First-principles data

With PBEsol, we obtain for a neutral Sn interstitial in Sn8Ge7Si [P3m1] (48-atom cell) an electronic DOS in a window of about ±0.4 eV centered on the Fermi energy of 0.198 states/eV per atom.
With r2SCAN, we obtain for Li₂NaSb(110) surface [Fm3̄m] (7.2 Å thick layer) a computed smallest direct gap of 0.813 eV.
With r2SCAN, we obtain for Fr₅Br₄I [Immm] a volume per atom of 54.2 A^3/atom.
With r2SCAN, we obtain for Ni3Si2Ge2 [Cm] a volume per atom of 13.5 A^3/atom.
Calculations on O on the N site in AlGaNP [P4̄m2] (sublattice concentration 1/8) with LDA yield an electronic DOS in a window of about ±0.4 eV centered on the Fermi energy of 0.069 states/eV per atom.
With LDA, we obtain for ZnLi₂GeO₄(110) surface [Pmn2₁] (8.2 Å thick layer) an electron affinity (EA) of 3.25 eV.
Calculations on Cu on the Ni site in Ni₂SrGe [P6₃/mmc] (sublattice concentration 1/16) with r2SCAN yield a lattice constant a of 4.103 Å, a c-axis length of 10.48 Å, an average distance from the dopant site to its 6 nearest neighbors of 2.455 Å and a lattice volume change on a per-atom basis of 0.415 %.
Calculations on CdMgS₂(010) surface [Cm] (10.2 Å thick layer) with LDA (remark: doubtful: it includes the strain energy of another functional's geometry) yield a surface energy per unit area of 0.61 J/m².